First-principles data

Task: estimate the r2SCAN meta-GGA result for layered perovskite MgK$_2$F$_4$.
Answer: K 3p PDOS per atom integrated over occupied states 6.0, mean energy of the filled potassium 3p states measured from the valence band edge -9.52 eV, F 2p PDOS per atom integrated over occupied states 5.8 and mean energy of the filled fluorine 2p states measured from the valence band edge -0.96 eV

Task: estimate the r2SCAN meta-GGA result for NaZr$_2$As$_3$O$_{12}$ (R-3c, no. 167).
Answer: O 2p PDOS per atom integrated over occupied states 5.0 and mean energy of the filled oxygen 2p states measured from the valence band edge -2.19 eV

Task: estimate the r2SCAN meta-GGA result for KHfS2F (P21/m).
Answer: F 2p PDOS per atom integrated over occupied states 5.6 and mean energy of the filled fluorine 2p states measured from the valence band edge -4.77 eV

Q: What does r2SCAN meta-GGA give for AuPd$_2$Ac$_2$ (Cmmm, no. 65)?
A: The Ac 6d PDOS per atom integrated over occupied states is 2.1, the barycentre of the filled part of the Ac 6d band referenced to the Fermi energy is -2.63 eV, the Ac 5f PDOS per atom integrated over occupied states is 0.4, the barycentre of the filled part of the Ac 5f band referenced to the Fermi energy is -2.73 eV, the Pd 4d PDOS per atom integrated over occupied states is 9.2 and the barycentre of the filled part of the Pd 4d band referenced to the Fermi energy is -3.24 eV.